DFT results

PBEsol ΔSCF on r2SCAN geometries gives the Se_As-V_Ga associate in gallium arsenide (charge -2, atom: Ga with 3 As at 2.45 to 2.46 Å and 1 Se at 2.48 Å, 2.5 Å from the defect) (remark: such values missed their lab check, which had only other elements; one k-point can split like atoms by about 0.3 eV) a core-level Ga 2p binding-energy shift (relative to the perfect crystal) of -0.19 eV.
r2SCAN ΔSCF predicts that a Ga atom (with a share of the trapped electrons; neighbours O at 1.92, 1.92, 2.11 and 2.27 Å; nearest metal Ga at 2.43 Å; 1.69 Å from the defect) at an O vacancy holding one H (charge -1; as H on metal; the missing O was bonded to 3 Ga and 1 Zn; nearest metals Ga at 1.6 Å, Ga at 1.7 Å, Ga at 2.3 Å, Zn at 2.6 Å and Ga at 3.4 Å) in amorphous GaZnO_x (Ga/Zn = 5/1) (remark: not checked against measurements; a learned potential made the glass; metals trap two of the electrons; without the cell's charged background, about 0.2 eV higher per unit of positive charge) has a core-level Ga 2p binding-energy shift (relative to its element's mean in the defect-free film) of -0.66 eV.
LAK ΔSCF on r2SCAN geometries predicts that a Ga atom (neighbours O at 1.86, 1.86, 1.86 and 1.97 Å; nearest metal Ga at 2.83 Å; 3.33 Å from the defect) at an O vacancy (charge +2; the missing O was bonded to 1 Ga and 3 Zn; nearest metals Zn at 1.7 Å, Zn at 2.4 Å, Ga at 2.4 Å, Zn at 3.0 Å and Ga at 3.3 Å) in a-InGaZnO (In:Ga:Zn = 1:1:2) (remark: not checked against measurements; a learned potential made the glass; includes a lasting rearrangement of the glass; without the cell's charged background, about 0.2 eV higher per unit of positive charge) has a core-level Ga 2p binding-energy shift (relative to its element's mean in the defect-free film) of 0.47 eV.
PBEsol ΔSCF on HSE06 geometries predicts that a Ga atom (bonded to 3 N at 1.96 to 2.00 Å; 0.0 Å from the defect's centre; 0.7 Å into the GaN from the interface at the Ga face (0001) of GaN) at a Ga dangling bond (backed by three N) (charge 0; spin moment 1 μB; 0.7 Å into the GaN from the interface at the Ga face (0001) of GaN) in a stack of SiO2/GaN stack with interfaces on the polar GaN faces (remark: atoms' shifts narrowly missed their lab check; one small model of the interface; the mean of any spin-split line) has a core-level Ga 2p binding-energy shift (relative to the same atom without the defect) of 0.12 eV.
LAK ΔSCF on r2SCAN geometries predicts that a Ga atom (with a share of the trapped electrons; neighbours O at 1.88 and 2.14 Å; H at 1.61 Å; nearest metal Zn at 2.46 Å; 1.19 Å from the defect) at an O vacancy with one H 2.2 Å away (charge -1; as H on metal; the missing O was bonded to 2 Ga and 1 Zn; the metals nearest to the vacant site are Ga at 1.2 Å, Zn at 1.9 Å, Ga at 2.4 Å, Ga at 2.7 Å and Zn at 3.1 Å) in amorphous Ga-Zn oxide (Ga:Zn = 2:1) (remark: not checked against measurements; a learned potential made the glass; metals trap two of the electrons; without the cell's charged background, about 0.2 eV higher per unit of positive charge) has a core-level Ga 2p binding-energy shift (relative to its element's mean in the defect-free film) of -0.58 eV.
LAK ΔSCF on r2SCAN geometries predicts that a Ga atom (neighbours O at 1.87, 1.90, 1.93, 2.01 and 2.01 Å; nearest metal Ga at 2.80 Å; 2.31 Å from the defect) at interstitial H (charge +1; as a hydroxyl; nearest metals Ga at 2.3 Å, In at 2.7 Å, Ga at 3.1 Å, In at 3.3 Å and Ga at 3.3 Å) in amorphous InGaO_x (In/Ga = 1/2) (remark: not checked against measurements; a learned potential made the glass; without the cell's charged background, about 0.2 eV higher per unit of positive charge) has a core-level Ga 2p binding-energy shift (relative to its element's mean in the defect-free film) of 0.28 eV.
LAK ΔSCF on r2SCAN geometries gives a Ga atom (neighbours O at 1.84, 1.85 and 1.86 Å; H at 1.62 Å; nearest metal Zn at 3.00 Å; 1.62 Å from the defect) at an O vacancy holding two H (charge +2; as one H on metal and a hydroxyl; the missing O was bonded to 2 Ga and 1 Zn; nearest metals Ga at 1.7 Å, Zn at 2.1 Å, Ga at 2.9 Å, Ga at 3.1 Å and Zn at 3.3 Å) in a-InGaZnO (In:Ga:Zn = 1:2:1) (remark: not checked against measurements; a learned potential made the glass; includes a lasting rearrangement of the glass; without the cell's charged background, about 0.2 eV higher per unit of positive charge) a core-level Ga 2p binding-energy shift (relative to its element's mean in the defect-free film) of 0.00 eV.
HSE06 ΔSCF on r2SCAN geometries gives the metal atom (of those within 4 Å) whose 1s level changes most at interstitial H (charge +1) in amorphous InGaO_x (In/Ga = 1/1) (remark: not checked against measurements; a learned potential made the glass; without the cell's charged background, about 0.2 eV higher per unit of positive charge; some sites include a lasting rearrangement of the glass) a core-level Ga 2p binding-energy shift (relative to its element's mean in the defect-free film, mean over 13 sites where that is Ga) of 0.32 eV, a core-level Ga 2p binding-energy shift (relative to its element's mean in the defect-free film, lowest of 13 sites where that is Ga) of -0.19 eV, a core-level Ga 2p binding-energy shift (relative to its element's mean in the defect-free film, highest of 13 sites where that is Ga) of 0.76 eV, a core-level Ga 2p binding-energy shift (relative to its element's mean in the defect-free film, mean over the 8 sites where it's bonded to 4 O) of 0.44 eV, a core-level Ga 2p binding-energy shift (relative to its element's mean in the defect-free film, mean over the 5 sites where it's bonded to 5 O) of 0.12 eV and a core-level In 3d binding-energy shift (relative to its element's mean in the defect-free film, mean over 19 sites where that is In) of 0.32 eV.